Computed values

Q: What does r2SCAN+rVV10 give for the band of the C-C stretch of CH3 bonded to C (mixed with the rock of CH3 bonded to C; skeletal bend at C bonded to three C and N; the highest in wavenumber of 4 such; 2 modes per cell) at the reacting site before the step O-SiH2(NHtBu)* + H2O → O-SiH2(OH)* + tBuNH2 (earlier: SiH2(NHtBu)2 binds at O-H and loses NHtBu as tBuNH2) on amorphous InGaZnO$_{4}$ surface model (OH coverage = 6.9 nm⁻²) (1.2 nm² cell) (remark: one small patch, and a learned potential made the glass)?
A: The mean length of the bonds involved in the stretch is 1.529 Å, the bond-projected interatomic force constant in Cartesian coordinates is 16.7 eV/Å² and the relative contribution of the named vibration to the band is 36 %.

Q: What does DFT-PBEsol give for the band of the Si-H stretch of SiH bonded to three Si (5 modes per cell) at the reacting site before the step Si-H* + Hf(MeCp)2Me(OMe) → Si-Hf(MeCp)2(OMe)* + CH4 on H-terminated Si(100)-(2×1) (one H per dimer atom) (1.2 nm² cell)?
A: The mean length of the bonds involved in the stretch is 1.506 Å.

Task: estimate the rev-vdW-DF2 result for the band of the symmetric Hf-O stretch of OH bonded to two Hf (mixed with the Hf-O stretch of OH bonded to Hf; one mode per cell) on amorphous HfO$_{2}$ surface model (OH coverage = 6.7 nm⁻²) (1.2 nm² cell) (remark: one small patch, and a learned potential made the glass).
Answer: mean length of the bonds involved in the stretch 2.125 Å

Task: estimate the r2SCAN+rVV10 result for the band of the Si-O stretch of OH bonded to Hf and Si (one mode per cell) at the reacting site before the step O-H* + (O)2HfCl2* → (O)3HfCl* + HCl (earlier: HfCl4 binds at O-H and loses Cl as HCl, then the grafted group loses Cl as HCl to another O-H) on amorphous SiO$_{2}$ surface model (OH coverage = 4.1 nm⁻²) (1.5 nm² cell) (remark: one small patch, and a learned potential made the glass).
Answer: mean length of the bonds involved in the stretch 1.682 Å and bond-projected interatomic force constant in Cartesian coordinates 17.6 eV/Å²

Task: estimate the r2SCAN+rVV10 result for the band of the Si-F stretch of F bonded to Si (the higher in wavenumber of 2 such; one mode per cell) on amorphous Si3N4 with 4.3 F and 4.3 NH per nm² (1.2 nm² cell) (remark: one small patch, and a learned potential made the glass).
Answer: mean length of the bonds involved in the stretch 1.585 Å, bond-projected interatomic force constant in Cartesian coordinates 30.9 eV/Å² and relative contribution of the named vibration to the band 80 %

Task: estimate the r2SCAN+rVV10 result for the band of the O-H stretch of OH bonded to Hf and two Zr (one mode per cell) at the reacting site after the step O-H* + O-HfCl3* → (O)2HfCl2* + HCl (earlier: HfCl4 binds at O-H and loses Cl as HCl) on hydroxylated m-ZrO$_{2}$($\bar{1}$11) with 4.5 bridging OH/nm² (1.3 nm² cell) (remark: the product may have lower forms).
Answer: mean length of the bonds involved in the stretch 0.967 Å and bond-projected interatomic force constant in Cartesian coordinates 47.2 eV/Å²

Q: What does rev-vdW-DF2 give for the band of the C-H stretch of CH2 bonded to C and N (the lower in wavenumber of 2 such; one mode per cell) at the reacting site after the step Hf(NEtMe)4 → Hf(NEtMe)3* + NEtMe* on clean (100) face of germanium with p(2×2)-ordered buckled dimers (1.3 nm² cell) (remark: the product may have lower forms)?
A: The mean length of the bonds involved in the stretch is 1.114 Å.

Q: What does DFT-PBEsol give for the band of the C-C stretch of CH bonded to two C and Ru (the lower in wavenumber of 2 such; one mode per cell) at the reacting site after the step RuCp2 → Ru(C5H5)* + C5H5* on adsorbate-free Rh(111) (1.0 nm² cell) (remark: the product may have lower forms)?
A: The mean length of the bonds involved in the stretch is 1.430 Å.

Q: What does r2SCAN+rVV10 give for the band of the S-H stretch of SH bonded to three Mo (one mode per cell) at the reacting site after the step H2S → SH* + H* (H2S dissociates at a bond to H) on half a monolayer of O in threefold-hollow sites on Mo(110), 2×1 (1.1 nm² cell) (remark: the product may have lower forms)?
A: The mean length of the bonds involved in the stretch is 1.359 Å and the bond-projected interatomic force constant in Cartesian coordinates is 21.7 eV/Å².

Task: estimate the r2SCAN+rVV10 result for the band of the O-H stretch of weakly hydrogen-bonded OH bonded to two Al (the highest in wavenumber of 3 such; 2 modes per cell) at the reacting site after the step Ru(dmbd)(CO)3 → Ru(dmbd)(CO)2* + CO (dmbd = 2,3-dimethylbutadiene) on (0001)-oriented α-Al$_{2}$O$_{3}$ with a hydroxylated surface (15.3 bridging OH sites/nm²) (1.4 nm² cell) (remark: the product may have lower forms).
Answer: mean length of the bonds involved in the stretch 0.957 Å, bond-projected interatomic force constant in Cartesian coordinates 50.8 eV/Å² and H···C H-bond distance 2.50 Å

Task: estimate the r2SCAN+rVV10 result for the band of the C-C stretch of CH bonded to two C and Ru (mixed with the skeletal bend at Ru bonded to two C and 9 Ru; the 2nd highest in wavenumber of 3 such; one mode per cell) at the reacting site before the step C5H5* → C5H4* + H* (earlier: Cp is adsorbed alone) on adsorbate-free Ru(0001) (1.0 nm² cell).
Answer: mean length of the bonds involved in the stretch 1.460 Å, bond-projected interatomic force constant in Cartesian coordinates 22.3 eV/Å² and relative contribution of the named vibration to the band 59 %

Q: What does r2SCAN+rVV10 give for the band of the antisymmetric Si-H stretch of SiH3 bonded to Si (4 modes per cell) at the reacting site after the step Si2H6(g) → SiH3* + SiH3* (at the two atoms of one dimer (bare Si and bare Si)) on (2×1)-reconstructed Si$_{0.75}$Ge$_{0.25}$(001) surface terminated with hydrogen except at the reaction site (2.4 nm² cell) (remark: the product may have lower forms)?
A: The mean length of the bonds involved in the stretch is 1.486 Å and the bond-projected interatomic force constant in Cartesian coordinates is 16.5 eV/Å².